Computed values

ScSbSe [P4/nmm] by GGA-PBEsol => DOS near EF (about ±0.2 eV) 0.403 states/eV per atom
NbMo4Cr [P4/mmm], (101) surface, 11.8 Å film by HSE => electron work function 3.73 eV
Bi3SbSTe5 [#8], Bi(Te)^× defect (site 2 of 5), 30-atom cell, μi = μi(pure element) by HSE06+D3(BJ) (remark: doubtful: it includes the strain energy of another functional's geometry) => formation energy E_f 1.61 eV
TaWS4 [R3m], P substituting for S (site 4 of 4), 1 in 16 by mBEEF => DOS near EF (about ±0.4 eV) 0.321 states/eV per atom